First-principles data

PBEsol gives Al grain-boundary diffusion in fcc Ir along the Σ5 (210)[001] symmetric tilt boundary (remark: the same calculation in r2SCAN missed its lab check) a diffusion barrier of the Al_IrV_Ir pair along [001] of 1.49 eV, a diffusion barrier of the Al_IrV_Ir pair along [1-20] of 2.08 eV, an aluminum interstitial or interstitialcy migration barrier in the [001] direction of 1.62 eV and an aluminum interstitial or interstitialcy migration barrier in the [1-20] direction of 2.38 eV.